When gaseous Ga(MeCp)Me (name: methyl(methylcyclopentadienyl)gallium) is calculated with binary-encounter-Bethe (BEB) theory on Hartree-Fock orbitals with an ωB97M-V threshold (remark: not checked against measurements), the ionization rate constant K<sub>iz</sub> for Maxwellian electrons at T<sub>e</sub> = 2 eV is 1.3e-15 m³/s, the ionization rate constant K<sub>iz</sub> for Maxwellian electrons at T<sub>e</sub> = 3 eV is 6.9e-15 m³/s, the ionization rate constant K<sub>iz</sub> for Maxwellian electrons at T<sub>e</sub> = 5 eV is 3.4e-14 m³/s and the ionization rate constant K<sub>iz</sub> for Maxwellian electrons at T<sub>e</sub> = 10 eV is 1.5e-13 m³/s.